Computed values

We ran DFT (r2SCAN) on an In atom (with a share of the trapped electrons; neighbours O at 2.15, 2.15, 2.18, 2.21 and 2.45 Å; nearest metal In at 2.86 Å; 2.67 Å from the defect) at interstitial H (charge -1; as a hydroxyl; nearest metals In at 2.4 Å, In at 2.5 Å, In at 2.7 Å, In at 2.9 Å and In at 2.9 Å) in amorphous In2O3 (remark: a learned potential made the glass; it may ionize in a larger cell; metals trap two of the electrons, and in HSE06 such forms are almost never as stable as charge +1; includes a lasting rearrangement of the glass) and found that its gain ΔNs in sphere-integrated s-state occupation, referenced to the same atom in the defect-free system is 0.05.

We ran DFT (r2SCAN) on a Ga atom (with a share of the trapped electrons; neighbours O at 1.84, 1.87 and 1.87 Å; nearest metal In at 2.60 Å; 3.5 Å from the defect) at an O vacancy holding one H (charge -1; as H on metal; the missing O was bonded to 4 In; nearest metals In at 2.2 Å, In at 2.3 Å, In at 2.5 Å, In at 2.6 Å and Ga at 3.5 Å) in amorphous oxide with a metal composition of In:Ga:Zn = 3:1:1 (remark: a learned potential made the glass; it may ionize in a larger cell; metals trap two of the electrons, and in HSE06 such forms are almost never as stable as charge +1) and found that its gain ΔNs in sphere-integrated s-state occupation, referenced to the same atom in the defect-free system is 0.14.

We ran DFT (r2SCAN) on an In atom (with a share of the trapped electrons; neighbours O at 2.14, 2.16, 2.27 and 2.35 Å; nearest metal Zn at 2.67 Å; 1.74 Å from the defect) at an O vacancy (charge 0; the missing O was bonded to 2 In and 1 Zn; nearest metals Zn at 1.6 Å, In at 1.7 Å, In at 1.8 Å, In at 3.3 Å and Zn at 3.6 Å) in non-crystalline In-Zn oxide of metal composition In:Zn = 1:2 (remark: a learned potential made the glass) and found that its gain ΔNs in sphere-integrated s-state occupation, referenced to the same atom in the defect-free system is 0.09.

When a Ga atom (with a share of the trapped electrons; neighbours O at 1.88 and 1.92 Å; H at 1.69 Å; nearest metal Ga at 2.47 Å; 1.09 Å from the defect) at an O vacancy holding one H (charge -1; as H on metal; the missing O was bonded to 2 Ga and 2 Zn; nearest metals Ga at 1.1 Å, Ga at 1.7 Å, Zn at 2.3 Å, Zn at 2.4 Å and Zn at 3.5 Å) in amorphous Ga-Zn oxide (Ga:Zn = 1:1) is calculated with DFT (r2SCAN) (remark: a learned potential made the glass; metals trap two of the electrons), the gain ΔNs in sphere-integrated s-state occupation, referenced to the same atom in the defect-free system is 0.14.